r2SCAN meta-GGA predicts that an In atom (bonded to 5 O; 3.66 Å from the defect) at an O vacancy holding one H (charge -1; as H on metal; the missing O was bonded to 4 Zn; nearest metals Zn at 1.1 Å, Zn at 1.6 Å, Zn at 2.2 Å, Zn at 3.2 Å and Zn at 3.3 Å) in non-crystalline In–Ga–Zn oxide with [In]:[Ga]:[Zn] = 1:1:4 (remark: not checked against measurements; a learned potential made the glass; metals trap two of the electrons, and in HSE06 such forms are almost never as stable as charge +1; includes a lasting rearrangement of the glass; without the cell's charged background, about 0.2 eV higher per unit of positive charge; with the core hole its sign may differ) has an initial-state ΔBE(In 1s) vs. the In mean in the defect-free film of 0.10 eV and an initial-state In 1s core-level shift (CLS) from the same atom's binding energy in the pristine structure of 0.02 eV.
transition-state theory on HSE06-D3(BJ)//r²SCAN+rVV10 predicts that the reaction O-H* + HfCp2Cl2 → O-Hf(C5H5)Cl2* + CpH (HfCp2Cl2 = dichlorobis(cyclopentadienyl)hafnium) at a full inhibitor layer of bis(dimethylamino)dimethylsilane (bound by SiMe2(NMe2)2 + H* → SiC4H12N* + C2H7N; 2.1 per nm²), less one molecule per cell, on amorphous SiO2 with 4.1 OH per nm² (1.45 nm² cell, gas at 10 Pa) (remark: not checked against measurements; one patch of a glass that a learned potential made; the reference layer relaxed to a lower form; the slab has a lower form; with estimated vibrations) has a log₁₀ of the net reaction rate per surface site (s⁻¹) at 150 °C, side reactions ignored of -8.6, a log₁₀ of the net reaction rate per surface site (s⁻¹) at 250 °C, side reactions ignored of -7.3 and a log₁₀ of the net reaction rate per surface site (s⁻¹) at 350 °C, side reactions ignored of -6.3.
r²SCAN+rVV10 gives MeOH adsorbed on bare monoclinic HfO2(-111) (coverage 0.76 per nm², intact) a shortest O-Hf bond length between adsorbate and surface of 2.22 Å, a H-bond distance (shortest), adsorbate O-H donor, H···O acceptor of 1.45 Å, a largest adsorption-induced change in O-H bond length of 0.096 Å, a largest adsorption-induced change in C-O bond length of 0.009 Å and a largest adsorption-induced change in C-H bond length of -0.008 Å.
r²SCAN+rVV10 predicts that the ligand transfer Cl* + CF3COOH → CF3COO* + HCl, which hands CF3COO to a top Cu atom (originally bonded to 3 Cl) on CuCl(110) (1.60 nm² cell) (remark: the ligand ends on another atom; the whole slab distorted, so it may not be the real surface) has a O-Cu distance in the product between the atoms that were meant to bond of 4.11 Å.
r²SCAN+rVV10 gives the reaction MoO2Cl2 → MoO2Cl* + Cl* at a full inhibitor layer of butanal (bound by butanal → C4H7O* + ½ H2; 4.0 per nm²), less one molecule per cell, on bare W(110) slab (1.48 nm² cell) (remark: not checked against measurements) a final-state energy with products adsorbed, relative to reactants at infinite separation of -4.23 eV.
optB88-vdW//rev-vdW-DF2 predicts that the loss of one H atom from adsorbed CHC to the Ir(211) surface, leaving C2* and H* (remark: the same calculation in rev-vdW-DF2 missed its lab check) has an intrinsic activation energy of the surface step, from the adsorbed reactant of 1.13 eV.
r2SCAN meta-GGA gives an O atom (bonded to 2 In and 1 Ga; 2.90 Å from the defect) at interstitial H (charge +1; as a hydroxyl; nearest metals Ga at 2.3 Å, In at 2.6 Å, In at 2.8 Å, In at 3.0 Å and In at 3.0 Å) in amorphous In-Ga-O with In:Ga = 3:1 (remark: such values missed their lab check; a learned potential made the glass) a ¹⁷O NMR quadrupolar coupling parameter C_Q of 4.97 MHz and an electric field gradient asymmetry parameter of 0.25.
B3LYP-D4/C-PCM with 12 explicit outer waters gives aqueous [Ru(C6H12NO4)(H2O)2]²⁺ (octahedral, doublet, ligand bound by 2 alcohol OH, 1 amine N and 1 carboxyl O, protonated at coordinated alcohol O ×2; ligand, in any protonation state: bicinate) a mean Ru–O_carboxyl distance of 1.998 Å, a mean bond length from Ru to the ligand's alcohol OH of 2.008 Å, a mean ruthenium–amine nitrogen bond length of 2.067 Å, a mean Ru–O(water) bond distance of 2.124 Å, a hydrogen-bond number N_HB (donor: solute, acceptor: outer waters) of 6 and a number of hydrogen bonds accepted from outer-sphere water molecules of 4.
HSE06-D3(BJ)//r²SCAN+rVV10 with a ωB97M-V cluster correction predicts that the reaction O-H* + InMe3 → O-InMe2* + CH4 (first ligand exchange) on dimerized silicon (100)-(2×1) whose dimers each carry one hydrogen atom and one OH group, the latter always on the same side of the row (1.18 nm² cell) (remark: r2SCAN+rVV10 missed its lab check on barriers) has a ΔE‡ relative to the adsorbed reactants of 0.79 eV, a ΔE‡ relative to separated reactants of -0.18 eV, a ΔE‡_rev (adsorbed products → TS) of 1.79 eV and an overall barrier height including desorption, max(E_j − E_i) over all states i and later states j of 0.79 eV.
transition-state theory on rev-vdW-DF2//r²SCAN+rVV10 gives the reaction [C4H9S]* + Hf(NMe2)4 → NMe2* + [C4H9S]Hf(NMe2)3 (Hf(NMe2)4 = tetrakis(dimethylamido)hafnium) at a full inhibitor layer of butanethiol (bound by BuSH → C4H9S* + ½ H2; 6.1 per nm²), less one molecule per cell, on bare Co(0001) (1.47 nm² cell, gas at 10 Pa) (remark: not checked against measurements; an inhibitor lifts off the surface, over an unknown barrier; from a constrained structure, not a true saddle; the final products' energy is unknown; with estimated vibrations) a log₁₀ of the net reaction rate per surface site (s⁻¹) at 150 °C, side reactions ignored of -51.6, a log₁₀ of the net reaction rate per surface site (s⁻¹) at 250 °C, side reactions ignored of -42.8 and a log₁₀ of the net reaction rate per surface site (s⁻¹) at 350 °C, side reactions ignored of -36.7.
PBEsol on r²SCAN+rVV10 geometries gives a (111)-stacked superlattice of MgO and BeO, both in the sodium chloride structure (2 and 1 cation planes in turn, stress-free, space group Pc, pseudocubic axes a ≤ b ≤ c) (remark: not checked against measurements; the rock-salt cell is probably only metastable; the rock-salt cell is far from its ideal form; functionals give different space groups) a mean O Born charge Z* parallel to a of -1.88 e, an avg. O Born effective charge (BEC, bb component) of -1.88 e and a mean Born effective charge Z*_cc of O of -1.97 e.
PBEsol on rescaled r²SCAN geometries gives a free-standing 0.64 nm thick (100) film of TiN (Fm-3m) (3 atomic layers, with 5.6 H atoms/nm² adsorbed in an ordered layer on the top face, 300 K, current along [001]) (remark: not checked against measurements) a width-normalized ballistic conductance of 7.09 G₀/nm, a ballistic Landauer conductance per cross-sectional area G/A of 0.871 ×10¹⁵ S/m², a ballistic G/A as a fraction of the bulk value of 0.769, a (σ/τ)/(σ/τ)_bulk at equal constant τ of 0.666 and a ballistic conductance normalised by that of the bare film for the same transport direction of 0.804.
r²SCAN on HSE06 geometries predicts that Va(O) in rutile germanium dioxide (charge +1, spin 1/2, about C2v symmetry, nucleus: Ge with 5 O at 1.82 to 1.90 Å, with the most spin, mean of 2 alike) (remark: this charge is never the stable one) has a nuclear quadrupole coupling constant C_Q of ⁷³Ge of 16.3 MHz and a spin density integrated over the atom's Voronoi cell of 0.211 electrons.
PBEsol ΔSCF on r²SCAN+rVV10 geometries predicts that a surface Al atom (bonded to 6 Ni and 3 Al, and to Cl of the adsorbate; 0.1 Å above the adsorbate-free surface's top heavy atom; one of 4 alike) beside intact adsorbed HfCl4 on clean NiAl(110) slab (coverage 1.08 per nm²) (remark: its lab check passed, but had no case like this) has an aluminum 2p3/2 core-electron binding energy shift (ΔCEBE) from the same level in the substrate of 0.34 eV.
LAK on r²SCAN geometries predicts that an O atom (bonded to 1 Ga and 3 Zn; 3.41 Å from the defect) at an O vacancy (charge 0; the missing O was bonded to 1 Ga and 3 Zn; nearest metals Zn at 1.4 Å, Zn at 1.6 Å, Zn at 2.0 Å, Ga at 2.5 Å and Zn at 2.9 Å) in non-crystalline In–Ga–Zn oxide with [In]:[Ga]:[Zn] = 1:3:6 (remark: such values missed their lab check; a learned potential made the glass) has a ¹⁷O NMR quadrupolar coupling parameter C_Q of -2.08 MHz.
B3LYP-D4/C-PCM with 12 explicit outer waters predicts that [CrF4(H2O)]2− in water (square pyramidal, quintet) has an average Cr–F bond length of 2.004 Å, a mean Cr–O(water) bond distance of 2.648 Å, a hydrogen-bond number N_HB (donor: solute, acceptor: outer waters) of 1 and a number of hydrogen bonds accepted from outer-sphere water molecules of 9.